ordered In₀.₅Sc₀.₅N (space group P4/mmm) by PET-MAD-S 1.6 (machine-learned potential) → elastic constant C44 134.7 GPa
ordered Sn₀.₃₇₅Ge₀.₆₂₅ (space group P3m1), +0.5% (0001) biaxial strain by PBE → strain-induced change in total energy 0.497 meV/atom, average in-plane stress (tensile positive) 0.550 GPa
TiGeSi (space group Fdd2) by PBE → density of states within about 0.2 eV of the Fermi energy 0.373 states/eV per atom
Te-I, +2% equibiaxial strain in (0001), other strain components zero by r2SCAN → lowest zone-center optical phonon frequency (negative if imaginary) 77.04 cm⁻¹
Ba₂ZrTiO₆ (space group Pmm2) by PBEsol → V/N 13.7 A^3/atom
ordered CdSe₀.₅Te₀.₅ (space group P-4m2) by r2SCAN → crystallographic density Dx 5.598 g/cc, average nearest-neighbour interatomic distance 2.719 Å, lattice parameter a 4.497 Å, cell length c 6.327 Å, shortest interatomic distance involving Cd 2.687 Å
CdCo₂B₂O₇ (space group R3c) by PBE+U → magnetic moment 0.17 Bohr magnetons per atom
ordered Ta₀.₅Nb₀.₅N (space group P-6) by PET-OMat-S (machine-learned potential) → Hill-averaged shear modulus GH 168.9 GPa, aggregate Young's modulus Y (VRH) 425.1 GPa, elastic constant C11 490.2 GPa, elastic constant C12 212.8 GPa, elastic constant C13 158.1 GPa, elastic constant C33 605.7 GPa
NaInS2 (space group Pna21) by PBEsol → theoretical electronic band gap 2.07 eV [lab value: NaInS2 (R-3m): band gap 2.3 eV]
NbMo₃S₈ (space group Pmm2) by r2SCAN+D3(BJ) → crystallographic density Dx 4.851 g/cc, average nearest-neighbour interatomic distance 2.410 Å, lattice parameter a 3.214 Å, length of lattice vector b 12.18 Å, cell length c 5.572 Å, average Nb-site bond length (6 nearest neighbors) 2.441 Å
Ga4Al2P3Sb3 (space group P-4m2), +2.4% uniaxial strain along [110] by GLLB-SC → hole effective mass (harmonic mean over directions) 0.135 mₑ
CsSnBrI2 perovskite (space group P4/mmm) by r2SCAN → hole effective mass (harmonic mean over directions) 0.048 mₑ
In3AlNSb3 (space group Pmm2), +1% biaxial strain in the (001) plane by PBE+D3(BJ) → theoretical electronic band gap 0.00 eV
Nb₂VRu₃Si₃ (space group Amm2) by SevenNet-0 (machine-learned potential) → lowest zone-center optical phonon frequency (negative if imaginary) 83.32 cm⁻¹
Ta₂VW₃ (space group Cmmm) by PBEsol → V/N 15.8 A^3/atom
B8 AlAs by PBEsol+D3(BJ) → density of states within about 0.2 eV of the Fermi energy 0.188 states/eV per atom, ⟨vF⟩ 6.831 10⁵ m/s, total energy per atom referenced to the zinc-blende (B3) structure 91.80 meV/atom
gamma-InSe (space group R3m) by PBE+D3(BJ) → V/N 29.3 A^3/atom
ScNbO4 (space group Pmn21), -3% uniaxial strain along [001] by PBEsol → longest O bond length in the first coordination shell 2.128 Å, avg. transverse strain εT 0.787 %
MgZnSSe (space group R3m), cell parameters taken from CdZnSSe by PET-MAD-S 1.6 (machine-learned potential) → lowest zone-center optical phonon frequency (negative if imaginary) 78.79 cm⁻¹
anti-Ruddlesden–Popper Ca₄As₂O (space group I4/mmm) by HSE06@PBE → theoretical lowest direct band-gap energy E_dir 2.366 eV
CuAuO₂ (space group R-3m) by AM05 → E_f 0.06 eV per atom
La₂Bi (space group I4/mmm) by CHGNet 0.3.0 (machine-learned potential) → V/N 35.0 A^3/atom
Na₂H₆SeSO₁₀ (space group P1) by r2SCAN → theoretical electronic band gap 4.80 eV
ZnGeN₂ (space group R3m) by HSE06 → theoretical lowest direct band-gap energy E_dir 0.435 eV [lab value: ZnGeN2 (Pna21): band gap 3.4 eV (photoluminescence)]